Calculated properties

formula & space group & case & theory & remark & result \\
\hline
TiFeNiAl & F-43m & neutral Ti vacancy, 32-atom cell & DFT-r2SCAN & - & mean outward relaxation of the nearest neighbours around the defect -0.082 angstrom; largest displacement magnitude among host-lattice atoms 0.210 angstrom \\
Ti6MoCo5 & C2/m & - & MS1 & doubtful: the cells may be in different spin or electronic states, so their differences needn't come from the stated change & electronic DOS in a window of about ±0.4 eV centered on the Fermi energy 0.968 states/eV per atom \\
NaLi$_{3}$B$_{4}$C$_{4}$ & P-6m2 & - & DFT-r2SCAN & - & enthalpy of formation -0.36 eV/atom \\
K$_{2}$PbSnAs$_{2}$(11-20) slab & P3m1 & 6.3 Å thick film & HISS+SOC & - & calculated band-gap energy 0.93 eV \\